orthorhombic YRh5Sb2 (yttrium rhodium antimonide) [Immm], 121Sb Mössbauer spectrum
functional: r2SCAN
Sb IS vs. InSb: 2.48 mm/s
Sb quadrupole coupling constant: -5.16 mm/s
Vzz at the Sb nucleus: 11.8 ×10²¹ V/m²
asymmetry parameter of the electric field gradient at Sb: 0.76

CsBeSbTe3 [P21/m], 121Sb Mössbauer spectrum
functional: r2SCAN+rVV10
Sb IS vs. InSb: -6.91 mm/s
Sb quadrupole coupling constant: -1.35 mm/s
Vzz at the Sb nucleus: 3.07 ×10²¹ V/m²
asymmetry parameter of the electric field gradient at Sb: 0.91

BaSb2As [C2/m], 121Sb Mössbauer spectrum
functional: r2SCAN+rVV10
Sb IS vs. InSb: -0.95 mm/s
Sb quadrupole coupling constant: 19.86 mm/s
Vzz at the Sb nucleus: -45.3 ×10²¹ V/m²
asymmetry parameter of the electric field gradient at Sb: 0.44

hexagonal Zr6RhSb2 (zirconium rhodium antimonide) [P-62m], 121Sb Mössbauer spectrum
functional: r2SCAN
Sb IS vs. InSb: 2.11 mm/s
Sb quadrupole coupling constant: -0.31 mm/s
Vzz at the Sb nucleus: 0.70 ×10²¹ V/m²
asymmetry parameter of the electric field gradient at Sb: 0.00

hexagonal Sc6RuSb2 (scandium ruthenium antimonide) [P-62m], 121Sb Mössbauer spectrum
functional: r2SCAN
Sb IS vs. InSb: 1.79 mm/s
Sb quadrupole coupling constant: 0.35 mm/s
Vzz at the Sb nucleus: -0.81 ×10²¹ V/m²
asymmetry parameter of the electric field gradient at Sb: 0.25

orthorhombic MnAu14Sb (manganese gold antimonide) [Amm2], 121Sb Mössbauer spectrum
functional: r2SCAN
Sb IS vs. InSb: -2.22 mm/s
Sb quadrupole coupling constant: 7.66 mm/s
Vzz at the Sb nucleus: -17.5 ×10²¹ V/m²
asymmetry parameter of the electric field gradient at Sb: 0.05

rhombohedral LaMg3Sb3 (lanthanum magnesium antimonide) [R-3], 121Sb Mössbauer spectrum
functional: r2SCAN+rVV10
Sb IS vs. InSb: 1.26 mm/s
Sb quadrupole coupling constant: 1.80 mm/s
Vzz at the Sb nucleus: -4.11 ×10²¹ V/m²
asymmetry parameter of the electric field gradient at Sb: 0.80

monoclinic Ca2Rh2Sb (calcium rhodium antimonide) [C2/c], 121Sb Mössbauer spectrum
functional: r2SCAN
Sb IS vs. InSb: 1.72 mm/s
Sb quadrupole coupling constant: 2.95 mm/s
Vzz at the Sb nucleus: -6.72 ×10²¹ V/m²
asymmetry parameter of the electric field gradient at Sb: 0.55

tetragonal Al2SbAs [I-42d], 121Sb Mössbauer spectrum
functional: r2SCAN+rVV10
Sb IS vs. InSb: 1.56 mm/s
Sb quadrupole coupling constant: 0.51 mm/s
Vzz at the Sb nucleus: -1.16 ×10²¹ V/m²
asymmetry parameter of the electric field gradient at Sb: 0.00

tetragonal Pd2AuSb (palladium gold antimonide) [P4/mmm], 121Sb Mössbauer spectrum
functional: r2SCAN
Sb IS vs. InSb: -1.91 mm/s
Sb quadrupole coupling constant: -0.79 mm/s
Vzz at the Sb nucleus: 1.79 ×10²¹ V/m²
asymmetry parameter of the electric field gradient at Sb: 0.00

rhombohedral Rb4Bi3SbSe8 [R-3m], 121Sb Mössbauer spectrum
functional: r2SCAN+rVV10
Sb IS vs. InSb: -8.47 mm/s
Sb quadrupole coupling constant: -0.24 mm/s
Vzz at the Sb nucleus: 0.54 ×10²¹ V/m²
asymmetry parameter of the electric field gradient at Sb: 0.00

monoclinic Sr2PrSbO6 [P21/c], 121Sb Mössbauer spectrum
functional: r2SCAN
Sb IS vs. InSb: 8.15 mm/s
Sb quadrupole coupling constant: 0.57 mm/s
Vzz at the Sb nucleus: 1.29 ×10²¹ V/m²
asymmetry parameter of the electric field gradient at Sb: 0.98

hexagonal Ti5Sb3S [P63/mcm], 121Sb Mössbauer spectrum
functional: r2SCAN
Sb IS vs. InSb: 1.67 mm/s
Sb quadrupole coupling constant: -7.83 mm/s
Vzz at the Sb nucleus: 17.9 ×10²¹ V/m²
asymmetry parameter of the electric field gradient at Sb: 0.35

tetragonal Pt4Cu3Sb (platinum copper antimonide) [I4/mmm], 121Sb Mössbauer spectrum
functional: r2SCAN
Sb IS vs. InSb: 2.49 mm/s
Sb quadrupole coupling constant: 2.46 mm/s
Vzz at the Sb nucleus: -5.60 ×10²¹ V/m²
asymmetry parameter of the electric field gradient at Sb: 0.00

monoclinic RbBeSbTe3 [P21/m], 121Sb Mössbauer spectrum
functional: r2SCAN+rVV10
Sb IS vs. InSb: -6.90 mm/s
Sb quadrupole coupling constant: -1.53 mm/s
Vzz at the Sb nucleus: 3.49 ×10²¹ V/m²
asymmetry parameter of the electric field gradient at Sb: 0.96

HfNi5Sb [P4/mmm], 121Sb Mössbauer spectrum
functional: r2SCAN
Sb IS vs. InSb: 1.65 mm/s
Sb quadrupole coupling constant: 0.04 mm/s